Computed values

[HSE06 hybrid DFT] Ba1 O3 Sn2 (C2/c, #15): minimum first-shell coordination distance d_min of Sn = 2.046 angstrom, maximum distance from Sn to its first-shell neighbors = 2.101 angstrom
[r2SCAN+rVV10] Ge2 S1 Se2 Sn2 Te1 (Cm, #8): minimum first-shell coordination distance d_min of Sn = 2.633 angstrom, maximum distance from Sn to its first-shell neighbors = 3.276 angstrom